Computed values

B11 TiAg by vdW-DF2 → electronic density of states near the Fermi level (within about 0.4 eV) 0.654 states/eV per atom